LC-ωPBE-D3(BJ)/SMD//B3LYP-D4 predicts that the aqueous cleavage of the Al-O bond of Al(OH)2(H2O)-OSi(OH)3 (a cluster model of a silicate of Al) by H2O2 (keeping its O-O bond) (3 further explicit waters, etchant at 1 mol/L, a path on which the metal first binds the new group) (remark: this method missed its lab check; includes the metal's uptake of water; the metal may hold too few waters; forms with a further bridge, which can be much lower, were left out) has a Gibbs energy of the third intermediate relative to the separated reactants (with the bond whole and a new group other than water on the metal, 25 °C) of 30.3 kJ/mol and a Gibbs energy of the fourth transition state relative to the separated reactants (Al-O breaks, 25 °C) of 44.8 kJ/mol. LAK on r2SCAN geometries gives a Ga atom (bonded to 4 O; 3.34 Å from the defect) at interstitial H (charge -1; as H on metal; nearest metals Ga at 1.7 Å, Zn at 1.9 Å, Zn at 2.6 Å, Ga at 3.1 Å and Ga at 3.3 Å) in amorphous In-Ga-Zn oxide (In:Ga:Zn = 1:4:1) (remark: such values missed their lab check; a learned potential made the glass; usually not the lowest form at this charge) a quadrupole coupling C_Q of ⁷¹Ga of 10.4 MHz. LAK on r2SCAN geometries gives an O atom (bonded to 2 In and 1 Ga; 2.44 Å from the defect) (the lower in coupling of 2 such) at interstitial H (charge -1; as H on metal; nearest metals In at 2.0 Å, In at 2.1 Å, In at 2.1 Å, In at 2.4 Å and In at 4.0 Å) in a-In-Ga-O (cation ratio In:Ga = 3:1) (remark: such values missed their lab check; a learned potential made the glass; usually not the lowest form at this charge) a quadrupole coupling C_Q of ¹⁷O of 4.40 MHz. r2SCAN+rVV10 gives the band of the antisymmetric C-H stretch of CH3 bonded to C (2 modes per cell) at the reacting site before the step O-H* + O-Si(nPr)Cl2* → (O)2Si(nPr)Cl* + HCl (earlier: Si(nPr)Cl3 binds at O-H and loses Cl as HCl) on amorphous SiO2 with 4.1 OH per nm² (1.5 nm² cell) (remark: not checked against measurements; one small patch, and a learned potential made the glass) an infrared intensity (per cell, field normal to the surface) of 9.7 km/mol. PBE0-D3(BJ) on r2SCAN+rVV10 geometries gives the reaction Se-Se + H2 → Se-H + H-Se of one molecule with one Se-Se bond in GeSe2 in the amorphous state (representative site, Se–Se bond 2.34 Å, attacked Se bound to 1 Se and 1 Ge, leaving Se bound to 1 Se and 1 Ge at 102° to the bond) (remark: not checked against measurements; a learned potential made the glass) an energy of the molecule beside the bond before it reacts (relative to the free gas and the empty glass) of 0.04 eV. optB88-vdW//rev-vdW-DF2 predicts that adsorbed cyclo[C(CH2CH3)(SiH3)CHCHCHCH] → adsorbed ethylcyclopentadienyl + adsorbed SiH3 on NiSi(010), Ni/Si-terminated, axes b < a < c (remark: the same calculation in rev-vdW-DF2 missed its lab check) has an activation barrier from the adsorbed reactant of 1.31 eV and an energy of the transition state relative to the gas-phase reactant of -1.20 eV. RPBE//rev-vdW-DF2 predicts that the reaction CH* → C* + H* on Sc/Si-terminated ScSi(010) (axes c < a < b) has an activation barrier from the adsorbed reactant of 1.29 eV. transition-state theory on r2SCAN+rVV10 predicts that a single Ti adatom on monolayer MoSe2 (remark: this method missed its lab check on barriers; the program warned about an electronic state) has a rate per path of hopping in the easiest direction (25 °C) of 1.5e+06 s⁻¹, a rate per path of hopping in the easiest direction (100 °C) of 3.6e+07 s⁻¹, a rate per path of hopping in the easiest direction (250 °C) of 1.4e+09 s⁻¹ and a rate per path of hopping in the easiest direction (400 °C) of 1e+10 s⁻¹.